Simulation summary

- O on Sb's site in free-standing monolayer antimonene (buckled honeycomb): HSE06 (remark: such sites, shapes and spins missed their lab check) net spin polarization N_↑ − N_↓ in the +1 charge state 0.0 Bohr magnetons, shortest O–Sb interatomic distance at charge +1 2.18 Å, Bader charge on O (q = +1) -1.24 e, net spin polarization N_↑ − N_↓ in the 0 charge state 1 Bohr magnetons, shortest O–Sb interatomic distance at charge 0 2.01 Å, Bader charge on O (q = 0) -1.25 e
- gaseous IrI2: r2SCAN-D4//PBE0-D3(BJ) (remark: spin-orbit coupling is treated only roughly) E_BS(M_S = 1/2) − E(S = 3/2) 41.7 kJ/mol
- solid Pt(C10H5F7NO)2 (C10H5F7NO has SMILES [O-]C(=Cc1ccccn1)C(F)(F)C(F)(F)C(F)(F)F), molecular crystal, space group P21/c, 2 formula units per primitive cell, hypothetical packing copied from the Pd analogue: r2SCAN+rVV10//rev-vdW-DF2 (remark: the same calculation in rev-vdW-DF2 missed its lab check on differences between like compounds) energy of sublimation in the static-lattice approximation 185.5 kJ/mol, Δ_subH at 298 K (approximated by static Δ_subE − 2RT) 180.5 kJ/mol
- W(110)/a-Al2O3/W(110) (+6.2 O/nm²), Al atom (bonded to 5 O at 1.82 to 2.02 Å; 4.6 Å into the amorphous Al2O3 from the electrode's outer plane) in a stack: r²SCAN (remark: one small model of the interface; the stack has a lower, rebuilt form) net atomic charge of Al from Bader analysis of the ground state 2.60 e, increase in electron population on the core-hole atom from states within about 1 eV of the Fermi energy 0.07
- non-polar orthorhombic (Pbcn) HfO2 with Ce on 6.25% of the cation sites, stress-free, one quasi-random Hf30Ce2O64 cell: LDA shortest pseudocubic lattice parameter 4.934 Å, intermediate edge length of the pseudocubic cell 5.151 Å, max(a_pc, b_pc, c_pc) 5.606 Å
- the hcp Ru(0001) / B20 RhSi(001) junction, listed from the bottom up, matched at 14:4 surface cells, strained by up to 0.5%, each crystal's close-packed rows turned from the last one's by 9°: r²SCAN (remark: an idealized interface) net Bader charge per unit area of the lower Ru -2.1 e/nm², net Bader charge per unit area of the upper RhSi 2.1 e/nm²
- O segregated at the Σ9 (114)[1-10] symmetric tilt grain boundary in fcc Cu, one solute atom per 1.08 nm²: r²SCAN (remark: not checked against measurements) surface segregation energy from an interstitial site in bulk Cu, solute at its most stable site on either fracture surface (negative if bound) -2.13 eV
- HfZrO4 [Pc], Al replacing Zr, polar orthorhombic phase, Hf and Zr in alternate (001) planes, charge 0, spin 1/2, about C1 symmetry, nucleus: Zr with 7 O at 2.00 to 2.47 Å, 2.47 Å from the atom with the most spin: PBEsol on HSE06 geometries (remark: a lower, rearranged state exists; the isotropic part lacks core polarization) anisotropic component (A∥ − A_iso)/2 of the ⁹¹Zr hyperfine tensor -0.29 MHz
- adsorbed gold cluster of 5 atoms on clean MgO(100), lowest form found, unreacted with the surface: PBEsol (remark: the same calculation in r2SCAN+rVV10 missed its lab check; the program warned about an electronic state) −E_form per atom of the adsorbed cluster, relative to isolated adatoms (positive = stable) 1.22 eV, energy required to detach a single atom from the cluster onto the bare surface as an isolated adatom 1.16 eV, energy per atom above the bulk-metal reference 1.34 eV, average binding energy per atom of the supported cluster, free-atom reference (positive = bound) 2.40 eV, E_3 + E_2 − E_N (adsorbed clusters, N the total number of atoms) 1.20 eV
- (101) surface of α-cristobalite SiO2 with a single-silanol density of 4.9 nm⁻², O atom (in Cl3H3HfO4Ta; bonded to H, Ta and Hf) of the adsorbed product of the step Ta-O-H* + HfCl4 → Ta-O-HfCl3* + HCl (earlier: TaCl5 binds at O-H and loses Cl as HCl, then H2O replaces the grafted group's Cl with OH, releasing HCl (four times)), coverage 0.61 per nm²: r2SCAN+rVV10 (remark: the product may have lower forms) O-H bond distance 0.96 Å, O-Ta bond distance 2.09 Å, O-Hf bond distance 2.15 Å, vertical position with respect to the top non-H surface atom prior to adsorption 2.8 Å
- a Si dangling bond (backed by one Ge, one O and one Si) near the interface of HfO2/SiO2 on Si0.5Ge0.5(001) strained to Si, 0.7 Å into the Si0.5Ge0.5 from interface 1, the upper (001) face of Si0.5Ge0.5 against SiO2, total charge 0, reaction: Si• + H2O → Si-OH + H: r²SCAN (remark: one path at one site in one model; the released atom ends up bonded, not free; the products have a lower arrangement; only H's modes are counted, with one too many at the saddle; not checked against measurements) zero-point energy contribution to the forward reaction barrier for hydrogen (¹H) 0.008 eV, ΔE_ZPE‡ (forward, D) 0.006 eV, zero-point shift of the backward barrier, protium 0.132 eV, change in reverse barrier height due to zero-point energy, D case 0.093 eV, zero-point vibrational energy (ZPVE) correction to the energy of reaction, with H -0.124 eV, ZPE(final state) − ZPE(initial state), D isotope -0.088 eV
- cadmoselite (CdSe), Si replacing Cd: DD-RSH-CAM distance between Si and its nearest neighbor Se in the +2 charge state 2.30 Å, Si displacement from the ideal lattice site, charge state +2 0.01 Å, distance between Si and its nearest neighbor Se in the 0 charge state 2.57 Å, Si displacement from the ideal lattice site, charge state 0 0.11 Å